Calculated properties

Compound	System	Theory	Remark	Zero-point correction to the activation energy measured from the separated reactants [eV]
TiN(111), with a full layer of O in the places of the next N, and H on one O in three, carrying the product of O-H* + Ru(acac)2(CO)2 → O-Ru(acac)(CO)2* + Hacac	reaction Ru(acac)(CO)2* + H2 → RuH(CO)2* + Hacac, 1.62 nm² cell	r²SCAN+rVV10	the precursor's own reaction is doubtful	0.09
amorphous HfO2 with 6.7 OH per nm²	reaction C6H4N3* + H2O → benzotriazole + OH* at a full inhibitor layer of benzotriazole (bound by benzotriazole + OH* → C6H4N3* + H2O; 4.2 per nm²), 1.19 nm² cell	r²SCAN+rVV10	one patch of a glass that a learned potential made	0.02
amorphous WO3 with 4.1 OH per nm² (a model of tungsten's native oxide), carrying the product of MoO2(acac)2 → MoO2(acac)* + acac*	reaction MoO2(acac)* + H2 → MoHO2* + Hacac, 1.46 nm² cell	r²SCAN+rVV10	one patch of a glass that a learned potential made; the precursor's own reaction is doubtful	0.13